Within r²SCAN on r²SCAN+rVV10 geometries, a C atom (bonded to 2 H, O and C; one of 4 alike) of intact adsorbed Si(OEt)4 on bare MgO(100) (coverage 0.71 per nm²) is found to have a Bader charge of C (ground state) of 0.56 e, a Bader charge of C (with the core hole, counting its charge) of -0.57 e, an adsorbate's gain of Bader electrons with the core hole (which overstates the charge transfer) of 0.11 and a range of the initial-state C 1s shifts over the like atoms (highest less lowest) of 0.25 eV. An In atom (with a share of the trapped electrons; neighbours O at 2.09, 2.27, 2.30, 2.46 and 2.50 Å; nearest metal In at 2.85 Å; 2.3 Å from the defect) at an O vacancy (charge 0; the missing O was bonded to 3 In and 1 Ga; nearest metals In at 1.7 Å, In at 2.3 Å, Ga at 2.5 Å, Ga at 2.8 Å and In at 2.8 Å) in amorphous In-Ga-Zn-O (In:Ga:Zn = 2:3:1) was studied in r²SCAN (remark: such values missed their lab check, which had only other elements; a learned potential made the glass), where its quadrupole coupling C_Q of ¹¹⁵In equals -232 MHz and its field-gradient asymmetry η equals 0.74. Within r²SCAN ΔSCF on r²SCAN+rVV10 geometries, a C atom (bonded to H, N and C; one of 2 alike) of intact adsorbed pyridine on bare GaN(10-10) surface (coverage 1.01 per nm²) (remark: not checked against measurements; less sure, as electrons probably drifted into a level that the hole pulls down) is found to have a core-level C 1s binding-energy shift (relative to C bonded to H, N and C in gaseous pyridine) of 0.07 eV and a final-state (screening) part of the C 1s shift (relative to C bonded to H, N and C in gaseous pyridine) of -1.50 eV. a normal Si-Si bond close to the SiO2/Si0.25Ge0.75(001) interface, with the Si0.25Ge0.75 relaxed (0.7 Å into the Si0.25Ge0.75 from interface 2, total charge 0, reaction: Si-Si + H2O → Si-OH + H-Si) was studied in HISS (remark: one path at one site in one model; the bonds that change differ from those named; the reactants have a lower arrangement; not checked against measurements), where its forward barrier equals 2.09 eV and its reaction energy (final less initial state) equals 0.35 eV. Within HSE, Ir(Zr) in monoclinic zirconia (charge +2, spin 3/2, about C1 symmetry, nucleus: Zr with 7 O at 2.04 to 2.25 Å, 3.23 Å from the atom with the most spin) (remark: hardly checked against measurements for such a metal; the isotropic part is numerically unsure by about 3 MHz; the isotropic part lacks core polarization) is found to have a principal ⁹¹Zr hyperfine value (smallest in size) of -4.47 MHz, a principal ⁹¹Zr hyperfine value (middle in size) of -4.86 MHz and a principal ⁹¹Zr hyperfine value (largest in size) of -7.77 MHz. the reaction ScCl3* + SiCl3* → ScCl2* + SiCl4* on Sc/Si-terminated ScSi(010) (axes c < a < b) was studied in harmonic transition-state theory on RPBE//rev-vdW-DF2 (remark: only an estimate, as no saddle converged; a reactant or product has no intact minimum; further bonds break past the saddle), where its log10 of the forward rate constant in s⁻¹ (200 °C, per site at unit coverages) equals -27.1, its log10 of the forward rate constant in s⁻¹ (300 °C, per site at unit coverages) equals -19.8 and its log10 of the forward rate constant in s⁻¹ (400 °C, per site at unit coverages) equals -14.7. Within r²SCAN, interstitial Br in RuSi (Pm-3m) (under 1 bar each of HBr and H2, if no compound forms) (remark: not checked against measurements; the small cell strains the interstitial, raising its energy) is found to have a log10 of the solubility in Br atoms per host atom (100 °C) of -159.8, a log10 of the solubility in Br atoms per host atom (400 °C) of -90.8 and a log10 of the solubility in Br atoms per host atom (800 °C) of -58.4. An O atom (bonded to 4 Zn; 2.81 Å from the defect) at an O vacancy (charge +2; the missing O was bonded to 2 In and 2 Zn; nearest metals Zn at 2.3 Å, Zn at 2.3 Å, In at 2.7 Å, In at 3.0 Å and Zn at 3.0 Å) in amorphous In-Zn mixed oxide with a molar In-to-Zn ratio of 1:2 was studied in r²SCAN (remark: not checked against measurements; a learned potential made the glass; without the cell's charged background, about 0.2 eV higher per unit of positive charge; with the core hole its sign may differ), where its initial-state O 1s binding-energy shift (relative to its element's mean in the defect-free film) equals 0.32 eV and its initial-state O 1s binding-energy shift (relative to the same atom without the defect) equals 0.52 eV. Within RPBE//rev-vdW-DF2, the step MoO2Br2* + Al* → MoO2Br* + AlBr* on Mo(110) with a preadsorbed Al coverage of 14.3 nm⁻² (1.12 nm² cell) is found to have an energy of the transition state less that on the clean surface, both relative to the gas of 1.04 eV. The reaction Si-H + CH3OH → Si-OCH3 + H2 of one molecule with one Si-H bond in hydrogenated amorphous silicon (a-Si:H) containing 10% hydrogen (H12Si108 supercell) (at one 1.5 Å bond picked as typical, with the attacked Si bonded to H at 1.50, Si at 2.38, Si at 2.39 and Si at 2.41 Å, and the leaving H to 1 Si) was studied in r²SCAN+rVV10 (remark: barely checked against measurements; a learned potential made the glass; some cells of the glass have a lower form; probably about 0.2 eV too low, to judge by coupled cluster on molecules), where its transition-state energy (relative to the free gas and the empty glass) equals 2.30 eV. Within r²SCAN+rVV10, the band of the bend of OH bonded to Ta (one mode per cell) at the reacting site after the step Ta-O-H* + HfCl4 → Ta-O-HfCl3* + HCl (earlier: TaCl5 binds at O-H and loses Cl as HCl, then H2O replaces the grafted group's Cl with OH, releasing HCl (four times)) on low-cristobalite SiO2(101) (single-silanol coverage: 4.9 nm⁻²) (1.6 nm² cell) (remark: not checked against measurements; the product may have lower forms) is found to have an infrared intensity (per cell, field normal to the surface) of 36 km/mol. HfO2:Sc (Pca2₁, 12.5% cation-site substitution, 3.12% of O sites vacant for charge balance) ((001) film at +2% biaxial strain, one quasi-random Hf28Sc4O62 cell, uniform polarization reversal with oxygen crossing the cation planes, through Pbcm) was studied in LDA (remark: the same calculation in r2SCAN+rVV10 missed its lab check; includes an atom's hop to another site; real films switch at far lower fields), where its intrinsic coercive field from the path's steepest slope (forward) equals 16.4 MV/cm and its intrinsic coercive field from the path's steepest slope (backward) equals 17.5 MV/cm.